DFT results

When a boron-on-aluminum substitution (BAl) in orthorhombic ordered Ga1.5Al0.5NP (Amm2, #38) (substitution level 1/4) is calculated with r2SCANh, the calculated widest gap in the density of states around E_F is 0.316 eV and the calculated E_gap (HOMO-LUMO) is 0.316 eV.